Quantum ESPRESSO (PBE, equivalent core) run on NC-Si-CH₂-Si-CCH dimer structure finished: Si(2p) core-electron binding energy shift at the left atom = 0.82 eV, ΔE_B(Si 2p) of the right atom = 0.56 eV
Quantum ESPRESSO (PBE, equivalent core) run on +2%-strained surface of H₃C–Si–Si–H dimers finished: Si(2p) core-electron binding energy shift at the left atom = 0.29 eV, ΔE_B(Si 2p) of the right atom = 0.18 eV
VASP (PBE, initial state) run on H₃CO-Si(O)(O)-Si-Br dimer structure (ε = −1%) finished: Si(2p) core-electron binding energy shift at the left atom = 1.39 eV, ΔE_B(Si 2p) of the right atom = 0.54 eV
Quantum ESPRESSO (PBE, equivalent core) run on Cl–Si(O)–Si–CH₃ dimer structure subjected to +1% strain finished: Si(2p) core-electron binding energy shift at the left atom = 1.18 eV
VASP (PBE, half hole) run on H2N–Si–CH2–Si–H dimers finished: Si(2p) core-electron binding energy shift at the left atom = 0.92 eV, ΔE_B(Si 2p) of the right atom = 0.58 eV
Quantum ESPRESSO (PBE, equivalent core) run on H₂N–Si–Si(O)–H surface dimer under −0.5% strain finished: Si(2p) core-electron binding energy shift at the left atom = 0.47 eV, ΔE_B(Si 2p) of the right atom = 0.65 eV
Quantum ESPRESSO (PBE, equivalent core) run on H2N–Si–O–Si(O)–OH dimers at −0.5% strain finished: Si(2p) core-electron binding energy shift at the left atom = 1.56 eV, ΔE_B(Si 2p) of the right atom = 2.35 eV
VASP (PBE, half hole) run on H–Si–Si–CCH dimers at −0.5% strain finished: Si(2p) core-electron binding energy shift at the left atom = 0.27 eV, ΔE_B(Si 2p) of the right atom = 0.55 eV
Quantum ESPRESSO (PBE, equivalent core) run on F–Si–Si–Br dimers at +1% strain finished: Si(2p) core-electron binding energy shift at the left atom = 0.99 eV, ΔE_B(Si 2p) of the right atom = 0.53 eV
Quantum ESPRESSO (PBE, equivalent core) run on H–Si–Si–F dimers finished: Si(2p) core-electron binding energy shift at the left atom = 0.17 eV
r2SCAN ΔSCF with a full core hole run on H₃C–Si–CH₂–Si–CH₃ surface dimer under +2% strain finished: Si(2p) core-electron binding energy shift at the left atom = 0.48 eV, ΔE_B(Si 2p) of the right atom = 0.48 eV
Quantum ESPRESSO (PBE, equivalent core) run on silicon dimer functionalized with H₂N– (left) and –NH₂ (right) at a strain of +1.5% finished: Si(2p) core-electron binding energy shift at the left atom = 0.62 eV, ΔE_B(Si 2p) of the right atom = 0.57 eV
r2SCAN ΔSCF with a full core hole run on H2N–Si(NH)–Si–NH2 dimers at +1% strain finished: Si(2p) core-electron binding energy shift at the left atom = 0.93 eV, ΔE_B(Si 2p) of the right atom = 0.59 eV
r2SCAN ΔSCF with a full core hole run on H₃C-Si-O-Si-OH surface dimer (ε = −2%) finished: Si(2p) core-electron binding energy shift at the left atom = 1.17 eV, ΔE_B(Si 2p) of the right atom = 1.52 eV
VASP (PBE, half hole) run on HO–Si(O)(O)–Si–CH3 dimers at +0.5% strain finished: Si(2p) core-electron binding energy shift at the left atom = 2.80 eV, ΔE_B(Si 2p) of the right atom = 0.53 eV
r2SCAN ΔSCF with a full core hole run on H3C–Si–O–Si(NH)–NH2 dimers finished: Si(2p) core-electron binding energy shift at the left atom = 1.28 eV, ΔE_B(Si 2p) of the right atom = 1.70 eV